Computed values

formula  case  method  remark  core-level Hf 4f binding-energy shift (relative to the perfect crystal) [eV]
m-HfO2  nitrogen in an interstitial position, charge -1, on the O site with 3 Hf at 2.04 to 2.14 Å, atom: Hf with 1 N at 2.09 Å and 7 O at 2.10 to 2.30 Å, 2.1 Å from the defect  PBEsol ΔSCF on r2SCAN geometries  such values missed their lab check, which had only other elements; the frozen core may make Hf's shifts 10 to 20% too large  -0.52